compound, space group, system, method, result
NTe, Cmcm, started as P21/c, r2SCAN+rVV10, calculated electronic band gap 0.0 eV
PdCu2Li2, R-3m, -, PET-OMat-S (machine-learned potential), formation energy -0.2 eV atom⁻¹
Mo2VSe2Te4, P3m1, "(0001) plane strained biaxially by +2%, remaining dimensions unchanged", vdW-DF2, largest atomic spin magnetic moment 1.256 μB; energy difference ΔE with respect to the unstrained lattice 7.523 meV per atom; mean biaxial stress (tension positive) 2.061 GPa
C4Cl3CoO4Si, R3, -, rVV10, calculated electronic band gap 3.4 eV